Computed values

thermal ALD of Ru on Ru(10-15) using Ru(acac)3 and HCOOH, doses: 10 Pa for 2 s then 100 Pa for 10 s, with 5 s purges, acac: acetylacetonate by a mean-field microkinetic model on r2SCAN+rVV10//rev-vdW-DF2 (worse than guessing on published processes) (remark: this model missed its lab check; every site acts as a step edge in the model; the precursor already loosens a ligand as it lands; the model has no sink for the precursor's carbon, so any that stays limits growth; no growth of Ru, with solid C favoured; that may be false, as this functional puts deposition too far uphill) -> net Ru atom uptake per ALD cycle at 100 °C 0.010 atoms/nm²